At the DFT (r2SCAN) level, RbVO2 [R-3m] shows a bulk modulus of 116 GPa.

According to DFT (r2SCAN), Fe15Co12Cu2Ga3 [P-4m2] has a bulk modulus of 183 GPa.